Computed values

| Crystal | Space group | Functional | N(E_F) [per eV per atom] |
|---|---|---|---|
| CaCo2SiB | I4mm | r2SCAN meta-GGA | 0.42 |
| LaYRu | I4mm | r²SCAN+rVV10 | 0.47 |
| La8GeAs5 | I-4 | r²SCAN+rVV10 | 1.04 |
| Cu2GaTe2S | Cc | r2SCAN meta-GGA | 0.43 |
| La8ZnSi2 | C2/m | r2SCAN meta-GGA | 1.00 |
| tetragonal Hf2MoZn intermetallic | P4/mmm | r2SCAN meta-GGA | 0.81 |
| RuB2 | Pmmn | r2SCAN meta-GGA | 0.18 |
| cubic ZrIrPdIn intermetallic | F-43m | r2SCAN meta-GGA | 0.56 |
| tetragonal ordered Ta0.5Nb2.5Sb | P-4m2 | r2SCAN meta-GGA | 0.32 |
| tetragonal Ti2IrPtCu2In2 | P-4m2 | r2SCAN meta-GGA | 0.64 |
| cubic YScRhZn intermetallic | F-43m | r2SCAN meta-GGA | 0.59 |
| Zr4AgSi4 | C2/m | r2SCAN meta-GGA | 0.37 |
| LaY2ZrN4 | P2/m | r2SCAN meta-GGA | 0.16 |
| hexagonal zirconium molybdenum phosphide (Zr9Mo4P) | P6_3/mmc | r2SCAN meta-GGA | 0.71 |
| Na3Ce2VSe6 | C2/m | r²SCAN+rVV10 | 1.07 |
| hexagonal CaMn2Ga9 intermetallic | P6/mmm | r2SCAN meta-GGA | 0.36 |
| VRhPt2 | Ama2 | r2SCAN meta-GGA | 0.76 |
| monoclinic scandium tantalum niobium carbide (ScTaNb2C4) | P2/m | r2SCAN meta-GGA | 0.29 |
| cubic Cr2GeS4 | Fd-3m | r2SCAN meta-GGA | 0.36 |
| La4ZnSi | F-43m | r2SCAN meta-GGA | 0.81 |
| cubic MgCuAu2 intermetallic | Fm-3m | r2SCAN meta-GGA | 0.27 |
| hexagonal PtCu intermetallic | P-6m2 | r2SCAN meta-GGA | 0.39 |
| tetragonal ZrTa2Nb intermetallic | P4/mmm | r2SCAN meta-GGA | 1.37 |
| trigonal La3In2Ga intermetallic | P-3m1 | r2SCAN meta-GGA | 0.44 |